- BaCaHfO6Zr in I-4, #82, biaxially strained by -0.5% in the (100) plane: r2SCAN lattice constant c 8.302 Å, density 6.574 g/cm³, mean distance to the nearest neighbour 2.181 Å, shortest distance from Hf to its first shell of neighbours 2.064 Å, longest distance from Hf to its first shell of neighbours 2.078 Å, strain normal to the (100) plane 0.373 %